First-principles data

At the HSE06 ΔSCF on r²SCAN+rVV10 geometries level, an O atom (bonded to 2 O) of intact adsorbed O3 on aminated monoclinic HfO2(001), with 3.8 bridging NH2 and 3.8 bridging OH per nm² (coverage 0.95 per nm²) (remark: its lab check passed, but had no case like this; the surface is metastable, as it has a lower form; at best metastable, as a reacted form is lower; a bond of the surface opens; less sure, as electrons probably drifted into a level that the hole pulls down) shows an O 1s BE (vs. E<sub>vac</sub> of the adsorbate-free surface, one-point calibration to experiment) of 538.84 eV and an E<sub>B</sub>(O 1s) − E<sub>B</sub>(substrate O 1s) of 4.15 eV.